According to RPBE//rev-vdW-DF2, WCl₂ (Cmce, orthorhombic) (remark: on a k-mesh that can miss the band edges) has a calculated Eg of 2.90 eV.